Calculated properties

When tetragonal TaRuRh2 in P4/mmm, no. 123 is calculated with r2SCAN (remark: metallic, and in good metals electrons carry most of the heat), the Wiedemann–Franz estimate of κ_e at room temperature is 70 W/m-K, the ratio of bulk modulus to shear modulus is 1.81, the compressional wave velocity is 6.00 km/s, the v_t is 3.39 km/s, the average sound velocity is 3.77 km/s, the Θ_D is 461 K and the amorphous limit of the lattice thermal conductivity is 1.2 W/m-K. When rhombohedral Li2ScIO6 in R3, no. 146 is calculated with r2SCAN, the absolute value of the nuclear quadrupole coupling constant of iodine is 16.4 MHz and the highest I NQR frequency is 4.92 MHz. We ran r2SCAN+rVV10 on monoclinic La6Ir2AsSe3 in C2/m, no. 12 and found that its electronic density of states N(E_F) with SO coupling is 0.41 per eV per atom. We ran r2SCAN on Mg5WRh6 in Immm and found that its single-crystal elastic constant C44 is 88.9 GPa, its single-crystal elastic constant C55 is 64.8 GPa and its single-crystal elastic constant C66 is 83.8 GPa. We ran r2SCAN on cubic SrPt4Bi in F-43m, no. 216 and found that its unscreened intraband plasma energy is 3.11 eV, its lowest-energy plasmon is 12.63 eV, its Q_LSP (−ε′/ε″) at 633 nm is 0.31, its solar absorptivity of the opaque material is 39 %, its fraction of daylight transmitted by a 10-nm-thick film is 26 % and its average interband ε₂ between 800 and 2500 nm is 55. When monoclinic La6Ir3Cu in P21/m, no. 11 is calculated with r2SCAN, the N_5d(E_F) of La in states/(eV·La atom) is 0.67, the N_4f(E_F) of La in states/(eV·La atom) is 0.064, the N_5d(E_F) of Ir in states/(eV·Ir atom) is 0.10 and the N_3d(E_F) of Cu in states/(eV·Cu atom) is 0.051. We ran r2SCAN on CaAl3(BO3)4 in R32 and found that its volume per atom is 9 Å³/atom. When orthorhombic Ta5Mn in Cmmm, no. 65 is calculated with r2SCAN, the mean Bader effective charge Q_B of Ta is 0.07 e and the mean Bader effective charge Q_B of Mn is -0.36 e. When VFe4 in I4/m is calculated with r2SCAN with spin–orbit coupling, the magnetocrystalline anisotropy K is 0.55 MJ/m³, the MCA energy is 0.041 meV per magnetic atom, the magnetic anisotropy field H_K is 0.89 T, the hardness parameter κ is 0.54, the upper bound on (BH)_max is 478 kJ/m³ and the spin part of the magnetisation is 1.55 T. We ran r2SCAN on orthorhombic LaPt3Al2 in Cmcm, no. 63 and found that its mean Bader effective charge Q_B of La is 1.71 e, its mean Bader effective charge Q_B of Pt is -1.93 e and its mean Bader effective charge Q_B of Al is 2.04 e. When Ti10Ga3As3 in P-62m is calculated with r2SCAN, the small-sphere absorption in water over the 400–700 nm range is 17 μm²/μm³ and the small-sphere absorption in water over the 700–1350 nm range is 4.4 μm²/μm³. We ran r2SCAN+rVV10 on Zn4MnTe5 in I-4 and found that its maximum sphere-projected spin moment is 4.36 μ_B.